Simulation summary

When beta-ReCl4 [P2/c] (at 300 K) is calculated with r²SCAN+rVV10, the median speed (heat carriers along the best direction) is 1.5 km/s and the median lifetime (heat carriers along the best direction) is 9.2 ps.
We ran r2SCAN on orthorhombic Al2CaS4 [No. 70] (at 600 K) and found that its median speed (heat carriers along the worst direction) is 2.4 km/s and its median lifetime (heat carriers along the worst direction) is 3.4 ps.
When orthorhombic NbAgCs2Se4 [No. 70] (at 300 K) is calculated with r²SCAN+rVV10, the median speed (heat carriers along the best direction) is 1.2 km/s and the median lifetime (heat carriers along the best direction) is 4.0 ps.
When TiF4 [C2/c] (at 300 K) is calculated with r²SCAN+rVV10, the median speed (heat carriers along the worst direction) is 1.3 km/s and the median lifetime (heat carriers along the worst direction) is 2.4 ps.
When Tb3NS3 [Pnma] (at 600 K) is calculated with r2SCAN, the median speed (heat carriers along the best direction) is 1.5 km/s and the median lifetime (heat carriers along the best direction) is 3.4 ps.
When tetragonal Bi2YbO4Br [No. 123] (at 300 K) is calculated with r2SCAN, the median speed (heat carriers along the worst direction) is 1.4 km/s and the median lifetime (heat carriers along the worst direction) is 39 ps.
We ran r2SCAN on monoclinic Sm4N2S3 [No. 12] (at 300 K) and found that its median speed (heat carriers along the best direction) is 1.8 km/s and its median lifetime (heat carriers along the best direction) is 17 ps.
When monoclinic Mg3MnO8B2 [No. 12] (at 600 K) is calculated with r²SCAN+U, the median speed (heat carriers along the best direction) is 3.5 km/s and the median lifetime (heat carriers along the best direction) is 2.3 ps.
When SrBiO2Br [Cmcm] (at 600 K) is calculated with r2SCAN, the median speed (heat carriers along the best direction) is 1.9 km/s and the median lifetime (heat carriers along the best direction) is 3.3 ps.
When orthorhombic VMnO4 [No. 74] (at 300 K) is calculated with r²SCAN+U, the median speed (heat carriers along the best direction) is 3.4 km/s and the median lifetime (heat carriers along the best direction) is 5.4 ps.
When rhombohedral CrSiSe3 [No. 148] (at 600 K) is calculated with r²SCAN+rVV10, the median speed (heat carriers along the best direction) is 2.4 km/s and the median lifetime (heat carriers along the best direction) is 18 ps.
We ran r2SCAN on CaGeSeO6 [P-31c] (at 300 K) and found that its median speed (heat carriers along the best direction) is 3.2 km/s and its median lifetime (heat carriers along the best direction) is 9.7 ps.
We ran r²SCAN+rVV10 on monoclinic IrAlBr6 [No. 5] (at 300 K) and found that its median speed (heat carriers along the best direction) is 1.6 km/s and its median lifetime (heat carriers along the best direction) is 21 ps.
We ran r2SCAN on monoclinic Ag2TeO4 [No. 12] (at 300 K) and found that its median speed (heat carriers along the worst direction) is 1.4 km/s and its median lifetime (heat carriers along the worst direction) is 5.8 ps.
When monoclinic V2CrKO7 [No. 13] (at 600 K) is calculated with r²SCAN+U, the median speed (heat carriers along the best direction) is 2.6 km/s and the median lifetime (heat carriers along the best direction) is 1.9 ps.
When alpha-Cr2CaO4 (at 600 K) is calculated with r²SCAN+U, the median speed (heat carriers along the best direction) is 3.6 km/s and the median lifetime (heat carriers along the best direction) is 4.4 ps.